DFT results

PET-MAD-S 1.6 (machine-learned potential) predicts that ordered In0.2Al0.8Sb [I-4m2, #119] has a c44 of 32.92 GPa, a Poisson's ratio (Voigt–Reuss–Hill average) of 0.284, a calculated Vickers hardness (empirical relation) of 3.744 GPa, a polycrystalline longitudinal sound velocity of 4.264 km s⁻¹, a polycrystalline transverse sound velocity of 2.342 km s⁻¹ and a θD^el of 248.7 K.
PET-MAD-S 1.6+D3(BJ) (machine-learned potential) gives In3SeF7 [P3m1, #156] a c44 of 0.78 GPa and a Poisson's ratio (Voigt–Reuss–Hill average) of 0.324.
SevenNet-0 (machine-learned potential) predicts that Zn3Al [R-3m, #166] has a c44 of 14.66 GPa, a Poisson's ratio (Voigt–Reuss–Hill average) of 0.438, a polycrystalline longitudinal sound velocity of 3.772 km s⁻¹, a polycrystalline transverse sound velocity of 1.250 km s⁻¹ and a θD^el of 170.1 K.
SevenNet-0 (machine-learned potential) gives LaIrGe2Si [I4mm, #107] a c44 of 26.04 GPa, a Poisson's ratio (Voigt–Reuss–Hill average) of 0.416, a polycrystalline longitudinal sound velocity of 4.243 km s⁻¹, a polycrystalline transverse sound velocity of 1.611 km s⁻¹ and a θD^el of 201.6 K.
PET-OMat-S (machine-learned potential) predicts that Fe2Ir3Zn [P4/mmm, #123] has a c44 of 131.4 GPa, a Poisson's ratio (Voigt–Reuss–Hill average) of 0.203, a polycrystalline longitudinal sound velocity of 4.705 km s⁻¹, a polycrystalline transverse sound velocity of 2.873 km s⁻¹ and a θD^el of 400.7 K.
MACE-MPA-0 (machine-learned potential) gives TaWN [P31m, #157] a c44 of 116.4 GPa, a Poisson's ratio (Voigt–Reuss–Hill average) of 0.333, a polycrystalline longitudinal sound velocity of 4.984 km s⁻¹, a polycrystalline transverse sound velocity of 2.493 km s⁻¹ and a θD^el of 354.1 K.
SevenNet-l3i5 (machine-learned potential) predicts that RbLiGeF6 [P312, #149] has a c44 of 14.25 GPa, a Poisson's ratio (Voigt–Reuss–Hill average) of 0.290, a polycrystalline longitudinal sound velocity of 3.864 km s⁻¹, a polycrystalline transverse sound velocity of 2.102 km s⁻¹ and a θD^el of 275.9 K.
MACE-MPA-0 (machine-learned potential) predicts that HfZrGe [P-62m, #189] has a c44 of 85.06 GPa, a largest normal-mode wavenumber at the simulation cell's Brillouin-zone center of 245.4 cm^-1, a Poisson's ratio (Voigt–Reuss–Hill average) of 0.294, a polycrystalline longitudinal sound velocity of 4.767 km s⁻¹, a polycrystalline transverse sound velocity of 2.575 km s⁻¹ and a θD^el of 317.4 K.